First-principles data

Task: estimate the HSE06 result for RaBiO2I (C2/c).
Answer: lattice constant a 6.207 Å, lattice constant b 14.86 Å and lattice constant c 5.865 Å

Q: What does PBEsol give for the neutral Ga vacancy in Hf2Ga2Al (P4/mbm) (40-atom supercell)?
A: The density of states within about 0.4 eV of the Fermi level is 0.472 states/eV per atom.